crystal; space group; case; method; remark; result; lab value
VSnS4; P3m1; -; MACE-MPA-0+D3(BJ) (machine-learned potential); -; "isotropic shear modulus μ (Hill approximation) 17.91 GPa; Hill Young's modulus E_H 47.47 GPa; stiffness matrix element C11 121.0 GPa; stiffness matrix element C12 39.18 GPa; stiffness matrix element C13 13.20 GPa; stiffness matrix element C33 63.37 GPa"; -
MgZnSnO₄; Imma; -; HSE06@PBE; -; theoretical bandgap 2.76 eV; -
PbZn₂SeTe₂; Imm2; -; PBEsol; -; theoretical bandgap 0.73 eV; -
RuGa; P4/mmm; at 3 GPa; PW91; -; "density of states N(E) averaged over approximately E_F ± 0.2 eV 0.923 states/eV per atom; mean Fermi speed 4.665 10⁵ m/s"; -
CaMg2Sb2; P-3m1; on the lattice of CaMg2Bi2; r2SCAN; -; "m_h* (harmonic average over directions) 0.256 m₀; isotropic shear modulus μ (Hill approximation) 25.44 GPa; Hill Young's modulus E_H 60.99 GPa; stiffness matrix element C11 71.37 GPa; stiffness matrix element C12 20.10 GPa"; -
MnCoSn; P6₃/mmc; -; LDA; -; net spin moment 1.07 Bohr magnetons per atom; saturation moment per atom = 0.7 μB (Ni2In type)
MoFe₂B₄; Immm; under uniaxial strain of +1.5% in the [001] direction, other dimensions fixed; LAK; doubtful: the cells may be in different spin or electronic states, so their differences needn't come from the stated change; net spin moment 0.55 Bohr magnetons per atom; -
C15 HfW₂; -; -; PBE; -; density of states N(E) averaged over approximately E_F ± 0.2 eV 0.414 states/eV per atom; -